| formula | symmetry | system | method | result |
|---|---|---|---|---|
| ordered TiNiSi₀.₅Ge₀.₅ | P2₁/m, #11 | under 8 GPa pressure | GGA-PBEsol | volume 12.6 Å³/atom |
| 8H-silicon carbide | - | (112̄0) in-plane biaxial strain of -1.6% | EDIP (force field) | energy relative to the unstrained cell 8.190 meV/atom; mean in-plane stress, positive in tension -7.975 GPa |